Calculated properties

- SnPt7Al4 [Cm], middle pair: CHGNet 0.3.0 (machine-learned potential) pairwise interaction energy ΔE_int (positive = repulsive) -0.135 eV
- monoclinic Ga7LiNb10 [Cm, monoclinic], close dopant pair: r2SCAN meta-GGA (remark: doubtful: the cells may differ in a second way, such as a distortion that only some of them made, so their differences needn't come from the stated change) pairwise interaction energy ΔE_int (positive = repulsive) -1.013 eV
- monoclinic Al3PtIr14 [Pm, monoclinic], close dopant pair: HISS (remark: doubtful: it includes the strain energy of another functional's geometry) pairwise interaction energy ΔE_int (positive = repulsive) 0.149 eV
- Zr2Sn4S5ClSe6 [Pm], close pair: rVV10 pairwise interaction energy ΔE_int (positive = repulsive) 0.091 eV
- Nb2Pt2S7Br [Cm], far pair: rev-vdW-DF2 pairwise interaction energy ΔE_int (positive = repulsive) 0.918 eV
- monoclinic GaAl5Ag3Pd3La3 [Cm, monoclinic], close dopant pair: HSE06 hybrid DFT (remark: doubtful: it includes the strain energy of another functional's geometry) pairwise interaction energy ΔE_int (positive = repulsive) 0.024 eV
- tetragonal Mo5VTa6C2N6 [P4mm, tetragonal], intermediate pair configuration: rMS-RPBEl (remark: doubtful: it includes the strain energy of another functional's geometry) pairwise interaction energy ΔE_int (positive = repulsive) -0.103 eV
- triclinic Al12GeP7As2Sb2 [P1, triclinic], intermediate pair configuration: MS1 (remark: doubtful: it includes the strain energy of another functional's geometry) pairwise interaction energy ΔE_int (positive = repulsive) 0.103 eV
- monoclinic Ga2Rh18La3Si10 [C2, monoclinic], close dopant pair: SOGGA (remark: doubtful: it includes the strain energy of another functional's geometry) pairwise interaction energy ΔE_int (positive = repulsive) 0.002 eV
- Ir4NbSn7 [Amm2], middle pair: DFT (PBEsol) (remark: doubtful) pairwise interaction energy ΔE_int (positive = repulsive) 0.204 eV
- orthorhombic Ir4Mo11Ta [Immm, orthorhombic], close dopant pair: HSE06 hybrid DFT (remark: doubtful: it includes the strain energy of another functional's geometry) pairwise interaction energy ΔE_int (positive = repulsive) 0.397 eV
- triclinic PbMg5Ge6O18 [P1, triclinic], close dopant pair: HSE06 hybrid DFT (remark: doubtful: the reference from which the result counts may be unsound) pairwise interaction energy ΔE_int (positive = repulsive) -1.304 eV
- monoclinic In6Au5CuCo3 [Cm, monoclinic], long dopant–dopant distance: MACE-MPA-0 (machine-learned potential) pairwise interaction energy ΔE_int (positive = repulsive) 0.023 eV
- monoclinic Cd4Sr6GeP7 [Cm, monoclinic], long dopant–dopant distance: optPBE-vdW (remark: doubtful: it includes the strain energy of another functional's geometry) pairwise interaction energy ΔE_int (positive = repulsive) 0.471 eV
- monoclinic V7ScTa4 [P2/m, monoclinic], long dopant–dopant distance: r2SCAN meta-GGA pairwise interaction energy ΔE_int (positive = repulsive) -0.043 eV
- rhombohedral Mo15Sr [R-3m, rhombohedral], long dopant–dopant distance: HSE06 hybrid DFT (remark: doubtful: it includes the strain energy of another functional's geometry) pairwise interaction energy ΔE_int (positive = repulsive) 0.180 eV